PBEsol predicts that AgCl6Cs2Ir [P-3m1] (remark: without LO-TO splitting) has an ω_max(Γ) of 313 1/cm. LDA gives HfMgN2 [R-3m] a formation energy from the elements of -1.8 eV/atom.